Task: estimate the harmonic transition-state theory on r2SCAN+rVV10//rev-vdW-DF2 result for *CH3N → *CH2N + *H over Mo(110) (remark: the same calculation in rev-vdW-DF2 missed its lab check on barriers).
Answer: log10 k_fwd (s⁻¹) at 200 °C 8.4, log10 k_fwd (s⁻¹) at 300 °C 9.0, log10 k_fwd (s⁻¹) at 400 °C 9.5 and base-10 logarithm of the per-site reverse rate constant in s⁻¹ at 300 °C and unit coverages 6.9

Task: estimate the HSE06 result for an N atom (bonded to 1 H at 1.01 Å, 1 Al at 1.89 Å and 2 Ga at 1.93 to 1.95 Å; 1.0 Å into the Al0.25Ga0.75N from the interface at the N face (000-1) of Al0.25Ga0.75N) in a stack of Si3N4 on the polar planes of Al0.25Ga0.75N (remark: one small model of the interface).
Answer: q_IAO(N) in the ground state -0.86 e

Q: What does r2SCAN on r2SCAN+rVV10 geometries give for a free-standing (0001) film of 6 cation layers cut from wurtzite (P63mc) AlN (2×2 cell, with 1 × (N³⁻ added on the positive face and N³⁻ taken off on the negative face) per 33 Å² cell) (remark: not checked against measurements; unsure, as the film's gap is nearly or fully closed in r2SCAN+rVV10)?
A: The surface energy γ (mean of both faces) is 3.4 J/m², the excess energy over wurtzite bulk (P63mc) is 589.8 meV per cation, the ΔE per added surface charge pair vs. the bare slab (ΔE < 0 is favorable) is -1.781 eV and the vacuum level (VL) offset of the +P face with respect to the −P face is -0.12 eV.

Q: What does r2SCAN+rVV10 give for a substrate-free ZrO2 film with a thickness of 8 cation layers, cut parallel to the (101) plane of the polar Pca21 crystal (polar axis c, with 3 × (O added as a peroxide) on each face per 37 Å² cell) (remark: the same calculation in HSE06 missed its lab check; the k-mesh can miss a band edge)?
A: The depth of the bulk valence band maximum below the vacuum level of the positive polar face is 7.08 eV and the bulk-based ionization potential (IP) of the negative polar face is 9.03 eV.

Q: What does r2SCAN + Boltzmann transport with a constant mean free path give for Ca2Cu [Pnma] (r2SCAN structure, axes b < a < c) (remark: this method missed its lab check; without dispersion, so weakly bound layers or chains may lie too far apart; the bands' parts of the mean Hall coefficient nearly cancel, so unequal scattering could change even its sign)?
A: The apparent carrier concentration from the magnitude of the mean Hall coefficient at 295 K is 6.42 ×10²² cm⁻³ and the Hall mobility per nm of mean free path at 295 K is 0.492 cm²/Vs.

Q: What does r²SCAN give for Mg at the coincidence interface of Mo(110) with Al-terminated α-Al2O3(0001) (substituting on the most compressed Mo site, one solute atom per 0.77 nm², matched at 11:4 surface cells, rotated by 7.1°, Al2O3 strained by 2.4% and -3.9%) (remark: not checked against measurements; an idealized interface, with no sites tried inside the Al2O3; the cell's two interfaces act on each other across the thin layer)?
A: The E_seg relative to a substitutional site in bulk Mo (negative if bound) is -1.40 eV.

Q: What does HSE06 ΔSCF on r2SCAN geometries give for an O atom (neighbours Zn at 1.92 Å (which has 4 O), Ga at 1.95 Å (5 O), In at 2.19 Å (5 O), In at 2.22 Å (6 O)) in amorphous In-Ga-Zn oxide (In:Ga:Zn = 1:2:1) (defect-free, quenched sample 3) (remark: not checked against measurements; a learned potential made the glass)?
A: The ΔBE(O 1s) relative to the O mean in the defect-free film is -0.37 eV.

Q: What does HSE06 give for Cl interstitial in 3:1:1 (In:Ga:Zn) amorphous In-Ga-Zn oxide (at a site where it rests at charge -1 as a chloride ion, with Cl bonded to Zn at 2.36 Å, In at 2.60 Å, In at 2.62 Å, Fermi level at the conduction band minimum, against ½Cl2) (remark: a learned potential made the glass; not checked against measurements; one site in one model; includes a lasting rearrangement of the glass)?
A: The formation energy in charge state -1 is -0.85 eV.

Q: What does r²SCAN give for S_{Zn} in zinc-blende ZnS [F-43m] (charge -1, C1 symmetry, local vibrational mode: the only one, mainly a stretch of S-S) (remark: may depend on the cell's size and k-points)?
A: The harmonic vibrational frequency is 448 cm-1, the harmonic vibrational wavenumber after ³²S → ³⁴S isotopic substitution at the S atom of the defect is 442 cm-1 and the harmonic wavenumber (³⁴S in place of ³²S at an S 2.09 Å from the defect's S) is 441 cm-1.

Task: estimate the ωB97M-V/SMD//B3LYP-D4 result for the aqueous cleavage of the Hf-O bond of Hf(OH)3-OTi(OH)3 (a cluster model of doped or mixed HfO2) by HF (3 further explicit waters, etchant at 1 mol/L, a path on which the metal first binds the new group) (remark: this method missed its lab check; includes the metal's uptake of water; the metal may hold too few waters; forms with a further bridge, which can be much lower, were left out).
Answer: electronic energy change on forming the reactant complex from the isolated reactants -129.4 kJ mol⁻¹, electronic energy of the first transition state (Hf-F bond formation) relative to the separated reactants -113.8 kJ mol⁻¹, electronic energy of INT1 (scissile bond intact, new group other than water bound to the metal) relative to the isolated reactants -174.9 kJ mol⁻¹, second-step (H transfer) transition-state electronic energy relative to the reactants at infinite separation -123.5 kJ mol⁻¹, electronic energy of the second intermediate (bond intact, new non-water ligand on the metal) relative to separated reactants -153.0 kJ mol⁻¹ and electronic energy of TS3 (Hf-O bond cleavage) relative to the separated reactants -102.7 kJ mol⁻¹

Q: What does r²SCAN give for the Ge_{Ga}–V_{Ga} pair in beta-gallia (in its lowest form at each charge) (remark: not checked against measurements)?
A: The relaxation volume in charge state -2 with the Fermi level at the valence band maximum is 0.2 Å³, the relaxation volume for q = -2, EF at the CBM is -14.3 Å³, the strain derivative of the defect formation energy, dE_f/dε, for biaxial tension in the (001) plane, q = -2, EF at the VBM is 96 meV/% and the first derivative of the defect formation energy with respect to tensile strain, [100] uniaxial stress, q = -2, Fermi level pinned at the top of the valence band is -91 meV/%.

Q: What does optB88-vdW//r2SCAN+rVV10 give for butylphosphonic acid adsorbed on bare cubic TaN(100), distorted (1.54 nm² cell) (remark: not checked against measurements; a structure isn't fully relaxed; its electronic state is in doubt; the adsorbed molecule has all but reacted; the ideal slab's distortion is peculiar to this cell)?
A: The adsorption energy for molecular (undissociated) adsorption, negative if favourable is -2.55 eV.

Task: estimate the r2SCAN+rVV10 result for a 4-layer stack of WS2 in AbA BcB CbC BcB stacking (sites lettered from the bottom, anions in capitals).
Answer: vdW gap d_vdW between layers 1 and 2 from the bottom (atomic plane to atomic plane) 3.127 Å, vdW gap d_vdW between layers 2 and 3 from the bottom (atomic plane to atomic plane) 3.127 Å and vdW gap d_vdW between layers 3 and 4 from the bottom (atomic plane to atomic plane) 3.134 Å

Q: What does r²SCAN give for an O atom (bonded to 2 Ga and 2 Zn; 3.43 Å from the defect) at an O vacancy (charge 0; the missing O was bonded to 2 In and 1 Ga; nearest metals Ga at 1.5 Å, In at 1.8 Å, In at 2.4 Å, Zn at 3.2 Å and Zn at 3.2 Å) in amorphous InGaZnO4 (cooled at 3 K/ps) (remark: such values missed their lab check; a learned potential made the glass)?
A: The ¹⁷O quadrupolar coupling constant C_Q is 3.30 MHz and the EFG tensor asymmetry is 0.55.

Q: What does r2SCAN-D4//ωB97X-D3(BJ) give for the gas-phase ion-pair formation e⁻ + GaMe3(PMe3) → GaMe2(PMe3)⁺ + CH3⁻ + e⁻ (remark: not checked against measurements)?
A: The 0 K thermochemical threshold energy is 7.81 eV.

Q: What does HSE06 give for the N_O defect in a-Ga-Zn-O (Ga/Zn = 1/1) (at an O site originally bonded to Ga at 1.83 Å, Ga at 1.88 Å, Zn at 1.99 Å) (remark: a learned potential made the glass; not checked against measurements, and a related check on crystals missed; one site in one model)?
A: The transition level (+/-) above Ev is 1.68 eV.

Q: What does r2SCAN+rVV10 give for Ge-doped monoclinic ZrO2 (P21/c) with 6.25% of cation sites substituted (clamped to the polar phase's (111) plane at +2% biaxial strain, in its own lowest orientation, one quasi-random Zr30Ge2O64 cell) (remark: not checked against measurements; the polar phase is strongly distorted)?
A: The energy referenced to the polar Pca21 film is 7.2 meV per formula unit.

Task: estimate the r2SCAN+rVV10//rev-vdW-DF2 result for CH3CH(CH2)NCHCNC adsorbed on Ni-terminated δ-Ni2Si(100) (axes b < a < c) (remark: the same calculation in rev-vdW-DF2 missed its lab check).
Answer: formation energy relative to CH4(g), NH3(g) and H2(g) 8.76 eV

Q: What does scalar-relativistic LDA give for the Cu + Ag system (two neutral atoms in free space) (lowest electronic state found, relative to the separate atoms) (remark: not checked against measurements)?
A: The interatomic potential energy U(r) at r = 1.3 Å is 34.57 eV, the interatomic potential energy U(r) at r = 1.4 Å is 20.78 eV, the interatomic potential energy U(r) at r = 1.5 Å is 11.96 eV, the interatomic potential energy U(r) at r = 1.6 Å is 6.314 eV, the interatomic potential energy U(r) at r = 1.8 Å is 0.450 eV and the interatomic potential energy U(r) at r = 2 Å is -1.783 eV.

Q: What does HSE06 on r2SCAN+rVV10 geometries give for the antipolar Pbca phase of Hf0.5Zr0.5O2 with 6.25% Ge substitution on the cation sublattice (clamped to the polar phase's (001) plane at +1% biaxial strain, in its own lowest orientation, one quasi-random Hf15Zr15Ge2O64 cell) (remark: not checked against measurements)?
A: The energy referenced to the polar Pca21 film is 37.8 meV per formula unit.

Task: estimate the r2SCAN-D4//PBE0-D3(BJ) result for the gas-phase reaction Pd(acac)2 + HF → PdF(acac) + Hacac (acac: acetylacetonato) (remark: not checked against measurements; the saddle lies below the separated products; the barrier from the reactants' complex may be much higher).
Answer: HTS − ΣH(separated reactants) at 298 K, one step 56.9 kJ mol⁻¹

Task: estimate the ωB97M-V//ωB97X-D3(BJ) result for gaseous La(OH)2 (name: dihydroxolanthanum) (remark: not checked against measurements).
Answer: vertical ionization energy 5.00 eV, adiabatic IE 4.86 eV, vertical electron affinity 0.58 eV, electron affinity (adiabatic) 0.58 eV and anion vertical detachment energy 0.63 eV

Task: estimate the r²SCAN result for the C_{N}–O_{N} pair in cubic boron nitride (in its lowest form at each charge) (remark: not checked against measurements).
Answer: P_min (q = 0), lowest principal value of the elastic dipole tensor Pij (P > 0 for expansion) 4.8 eV, intermediate eigenvalue of the elastic dipole tensor in charge state 0 (positive for lattice expansion) 5.0 eV and maximum eigenvalue of the elastic dipole tensor Pij for q = 0 (positive = expansive) 6.9 eV

Q: What does HSE06-D3(BJ)//r2SCAN+rVV10 give for the ligand transfer O* + CCl4 → O-CCl3* + Cl*, which hands Cl to a top Sn atom (originally bonded to 5 O) on bare rutile SnO2(110) (1.29 nm² cell) (remark: not checked against measurements; other bonds change too; sensitive to the slab's thickness)?
A: The reaction energy relative to the separated reactants is -3.66 eV.

Task: estimate the DD-r2SCAN + one-dimensional multiphonon theory with HSE06 coupling result for the V_{Si}–V_{Si} pair in diamond cubic elemental silicon [Fd-3m] (net spin 0 μB at charge 0 and 1 μB at charge -1) (remark: may be a broken-symmetry spin state; the spin is unsure; from an extrapolated curve; other routes probably dominate; such values missed their lab check badly, and real capture can be far faster).
Answer: σp (direct multiphonon, 300 K, q = -1) 7e-21 cm²

Q: What does ωB97M-V//PBE0-D3(BJ) give for gaseous FeI3?
A: The energy of the broken-symmetry quartet relative to the sextet is 15.2 kJ/mol.

Q: What does r²SCAN give for germanium-doped GaAs (F-43m) with a dopant concentration of 8.1×10²⁰ atoms/cm³ (3.7% of the arsenic replaced) (periodic array of neutral dopants, at the undoped r2SCAN lattice, no spin-orbit coupling) (remark: not checked against measurements)?
A: The ratio of doped to pristine band group velocity at the Fermi level, with supercell folding corrected for is 1.01, the retained spectral weight (unfolded band, Fermi surface) is 87 %, the germanium admixture in the band at the Fermi energy is 9.0 % and the replaced-atom character of the undoped band at the Fermi surface is 2.7 %.

Q: What does r2SCAN+rVV10 on rescaled rev-vdW-DF2 geometries give for Ta_Si in TiSi2(111) (C54 phase, Si termination, depth 0.6 Å) (axes a < b < c) (remark: the same calculation in rev-vdW-DF2 missed its lab check on pure metals; the clean surface is partly reconstructed)?
A: The substitutional formation energy E_form (Ta supplied by solid tantalum, Si removed to solid silicon) is 2.35 eV and the segregation energy ΔE_seg referenced to a like site 4.4 Å beneath the surface (negative values favour this site) is 0.82 eV.

Q: What does transition-state theory on rev-vdW-DF2//r2SCAN+rVV10 (no better than guessing on published processes) give for the initial uptake of MoO2Cl2 after the inhibitor butanal (100 Pa; a full layer wherever it stays) on bare Mo(110) surface against a hydroxylated ZrO2(-111) surface of the monoclinic phase, with 4.5 bridging OH per nm² (precursor at 10 Pa) (remark: this method missed its lab check on sticking probabilities; first steps on ideal surfaces, not a film's selectivity; the limits are for a further step that takes 1 s or no time; this approach missed its lab check on selectivity; uptake on Mo(110) is rough; uptake on ZrO2 is rough)?
A: The lower limit of log10 r_uptake(Mo(110)) − log10 r_uptake(ZrO2) at 550 °C is -11.9 and the log10(uptake rate on Mo(110) / uptake rate on ZrO2) at 550 °C, upper limit is -10.3.

Q: What does ωB97M-V//ωB97X-D3(BJ) give for gaseous SnCl2(NHMe2) (name: dichloro(dimethylamine)tin)?
A: The chlorine 3p content of the orbital vacated by vertical electron removal is 36 %, the tin 5s content of the orbital vacated by vertical electron removal is 31 %, the tin 5p content of the orbital vacated by vertical electron removal is 23 %, the nitrogen 2p content of the orbital vacated by vertical electron removal is 6 % and the rms radius of the orbital vacated by ionization without geometry relaxation is 2.1 Å.

Task: estimate the rev-vdW-DF2//r2SCAN+rVV10 result for the reaction Ge2H6(g) + H* → GeH3* + GeH4(g) (exchange with a surface group; the molecule's Ge atom gives one of its own H atoms to the leaving group, and takes the surface's) at a surface Si atom on fully strained Si0.5Ge0.5(001)-(2×1) on the Si lattice, H-covered, in-plane strain −2.0% (2.36 nm² cell) (remark: not checked against measurements; a lower path may exist; one random arrangement of the alloy).
Answer: ΔE‡ (from the adsorbed state) 1.66 eV, transition state energy with respect to the isolated reactants 1.31 eV, Eb,rev referenced to the adsorbed products 1.62 eV and overall activation energy, largest rise from any state to a later one, with desorption included 1.66 eV

Task: estimate the r2SCAN+rVV10 result for one Ir atom on free-standing pristine monolayer 1H-WSe2, at 2% biaxial tension (at the transition state for passing through).
Answer: absolute out-of-plane displacement from the sheet mid-plane 0.70 Å, q_Bader(Ir) -0.30 e, Hirshfeld magnetic moment of Ir 0.11 Bohr magnetons, total magnetic moment 1 Bohr magnetons, shortest Ir–W interatomic distance 2.40 Å and shortest Ir–Se interatomic distance 2.42 Å